| Compound | Symmetry | System | Functional | Calculated band gap [eV] |
|---|---|---|---|---|
| Ta$_{4}$GaInC$_{2}$ (tantalum gallium indium carbide) | P$\bar{6}$m2 | - | r2SCAN+D3(BJ)-ATM+SOC | 0.0 |
| BaSr$_{2}$Y$_{4}$O$_{9}$ (barium strontium yttrium oxide) | R3 | - | DD-RSH-CAM | 6.6 |
| B$_{4}$PSb$_{3}$ | R3m | - | HSE06 hybrid DFT | 1.1 |
| Mo3S3Se2Te | Cm | - | optB88-vdW | 0.8 |
| Ag2GaSn | P4/mmm | - | DFT-LDA | 0.0 |
| Pd6In3Hf2Ga | Cmmm | - | HSE12s | 0.0 |
| Al$_{4}$N$_{3}$P | I$\bar{4}$2m | on the lattice of Ga4N3P | r2SCAN meta-GGA | 1.5 |
| Ga$_{2}$AlAs$_{3}$ (gallium aluminum arsenide) | P31m | - | r2SCAN meta-GGA | 1.2 |